Calculations on CoCu7 (P21/m) with MACE-MPA-0 (machine-learned potential) yield a bulk modulus of 137 GPa.

Calculations on Au3In2Sn (010) (P21/m) (5.8 Å film) with r2SCAN meta-GGA yield a density of states within about 0.2 eV of the Fermi level of 0.350 states/eV per atom.

Calculations on a K-for-Sr substitution (K_Sr) in Sr2Ca3LaTe6 (C2/m) (1 in 6) with r2SCAN meta-GGA yield a substitution energy of 0.65 eV.

With optB88-vdW, we obtain for a neutral Zr-on-Nb antisite in Zr2TiNbN4 (P-6m2) (72-atom cell) a density of states within about 0.4 eV of the Fermi level of 0.379 states/eV per atom.

Calculations on Hf2Zr2C3O (R-3m) with r2SCAN meta-GGA yield a density of states within about 0.4 eV of the Fermi level of 0.280 states/eV per atom.

Calculations on HfN (P-62m) with DFT (PBEsol) yield a density of states within about 0.4 eV of the Fermi level of 0.522 states/eV per atom.

Calculations on the neutral B interstitial (B_i) in Zr4Zn3Al (P4/mmm) (32-atom cell) with HISS yield a density of states within about 0.4 eV of the Fermi level of 0.445 states/eV per atom.

Calculations on Se substituting for P (next to 1 Al and 3 Ga) in Ga2AlBP4 (P3m1) (1 in 16) with r2SCAN meta-GGA yield a substitution energy of 0.79 eV.

With HSEsol+SOC, we obtain for Sc2HfCu (110) (P4/mmm) (8.9 Å film) a calculated band gap of 0.00 eV.

Calculations on the neutral H interstitial (H_i) in La2Au6Al (P-3m1) (27-atom cell, from the pure elements) with rMS-RPBEl (remark: doubtful: it includes the strain energy of another functional's geometry) yield a formation energy of 1.36 eV.

With DFT (PBEsol), we obtain for SiGe7 (Amm2) a highest zone-centre vibration of the computed cell of 394.6 cm⁻¹ and an energy of mixing from Si and Ge in the I4/mmm structure of 7.494 meV/atom.

Calculations on the (110) surface of VRh (P4/mmm) (15.3 Å film) with HSE06 hybrid DFT (remark: doubtful: it includes the strain energy of another functional's geometry) yield a surface energy of 2.65 J/m².

With HSE06 hybrid DFT, we obtain for an Al-for-Zn substitution (Al_Zn) (site 6 of 6) in HgZn3S3Se (P3m1) (1 in 18) a calculated gap between filled and empty levels of 0.000 eV.

With DD-r²SCANH, we obtain for a Ta-for-Zr substitution (Ta_Zr) in ZrF4 (I41/amd) (1 in 8) a calculated widest gap near the Fermi level of 5.861 eV, a calculated gap between filled and empty levels of 5.017 eV, a net spin moment of the cell of 1 μB and a largest spin moment on one atom of 0.593 μB.

Calculations on a Mn-for-vanadium substitution (Mn_V) in NbVW2 (F-43m) (1 in 8) with r²SCAN+SOC yield a density of states within about 0.4 eV of the Fermi level of 0.769 states/eV per atom.

With r2SCAN meta-GGA, we obtain for Re substituting for Bi (6-fold site) in BiO2 (P-1) (1 in 12) (remark: doubtful) a substitution energy of -3.69 eV.